Calculated properties

Within r²SCAN, the Mn-doped Σ3 (112)[1-10] symmetric tilt grain boundary of fcc Rh (Rh-site substitution, solute areal density 5.65 nm⁻²) (remark: the solute's site lies off the boundary plane) is found to have a minimum Mn-Rh distance of 2.63 Å, a smallest distance between two Mn atoms of 2.69 Å, a QTAIM (Bader) atomic charge of the Mn solute of 0.84 e, an expansion normal to the boundary relative to the clean boundary of -0.03 Å and a Mn impurity moment of 3.68 μB.